First-principles data

ordered RuMoSi1.5Ge0.5 in P4mm, with the lattice vectors of Co2Mo2Si3Ge | PBEsol (remark: doubtful) | density of electronic states g(E) within roughly 0.2 eV on either side of the Fermi level 0.583 states/eV per atom
ReCl6 in P-31m | rev-vdW-DF2 | density of electronic states g(E) within roughly 0.2 eV on either side of the Fermi level 0.654 states/eV per atom | spin polarization ratio near the Fermi energy 58.45 % | largest local magnetic moment (spin contribution) 0.760 μ_B
CuRh8 in I4/mmm | HSE06 | density of electronic states g(E) within roughly 0.2 eV on either side of the Fermi level 0.998 states/eV per atom
CoFe2LuC in P4/mmm | r2SCAN (remark: doubtful: two programs disagree under PBEsol) | density of electronic states g(E) within roughly 0.2 eV on either side of the Fermi level 0.811 states/eV per atom